{"formula": "hydroxylated monoclinic HfO2(001) surface (7.6 bridging OH/nm²)", "case": "C atom (in C9H17N2Zr; bonded to 3 H and N; one of 3 alike) of the adsorbed product of the step O-H* + ZrCp(NMe2)3 → O-Zr(C5H5)(NMe2)2* + HNMe2, surface concentration Γ = 0.95 nm⁻²", "xc": "r²SCAN ΔSCF on r²SCAN+rVV10 geometries", "remark": "not checked against measurements; the product may have lower forms", "carbon 1s binding energy minus that of carbon bonded to 3 hydrogen atoms and one nitrogen atom in gaseous ZrCp(NMe2)3 [eV]": -0.62, "initial-state part of the C 1s shift (relative to C bonded to 3 H and N in gaseous ZrCp(NMe2)3) [eV]": 0.49, "core-hole screening (final-state) term of the C 1s binding energy shift w.r.t. C with 3 H and one N neighbors in gas-phase CpZr(NMe2)3 [eV]": -1.11}
{"formula": "4H-SiC", "sg": "P63mc", "case": "O on C's site next to Ti on Si's site, 4H polytype, charge 0, on the C site with 4 Si at 1.88 to 1.90 Å and the Si site with 4 C at 1.88 to 1.89 Å, atom: C with 3 Si at 1.86 to 1.88 Å and 1 Ti at 2.00 Å, 2.0 Å from the defect", "xc": "HSE06 ΔSCF on r²SCAN geometries", "remark": "such values missed their lab check; the ground state's spin is unsure", "carbon 1s core-electron binding energy minus its value at the same site in the defect-free lattice [eV]": -0.48, "C 1s core-level binding energy shift relative to the average over C sites in the perfect crystal [eV]": -0.51}
{"formula": "chlorinated α-Al2O3(0001), with 5.1 terminal Cl and 5.1 bridging OH per nm²", "case": "C atom (in C4H12NSi; bonded to 3 H and C; one of 2 alike) of the adsorbed product of the step O-H* + SiH2(NEt2)2 → O-SiH2(NEt2)* + HNEt2, surface concentration Γ = 0.73 nm⁻²", "xc": "r²SCAN ΔSCF on r²SCAN+rVV10 geometries", "remark": "not checked against measurements; the product may have lower forms", "shift in C 1s core-electron binding energy from that of C bonded to 3 H and C in gas-phase SiH2(NEt2)2 [eV]": 0.40, "initial-state part of the C 1s shift (relative to C bonded to 3 H and C in gaseous SiH2(NEt2)2) [eV]": 1.20, "final-state (screening) part of the C 1s shift (relative to C bonded to 3 H and C in gaseous SiH2(NEt2)2) [eV]": -0.80}
{"formula": "hydroxylated monoclinic ZrO2(-111), with 4.5 bridging OH per nm²", "case": "C atom (bonded to 2 H, C and Si) of intact adsorbed Si(nPr)Cl3, coverage 0.75 per nm²", "xc": "HSE06 ΔSCF on r²SCAN+rVV10 geometries", "remark": "not checked against measurements; partly dissociated, with a bond stretched by over 18%; at best metastable, as a reacted form is lower; a bond of the surface opens", "core-level C 1s binding-energy shift (relative to C bonded to 2 H, C and Si in gaseous Si(nPr)Cl3) [eV]": -2.33}